Computed values

We ran r2SCAN+rVV10 on TiNiCuAl (P63mc) and found that its formation energy from the elements is -0.44 eV atom⁻¹.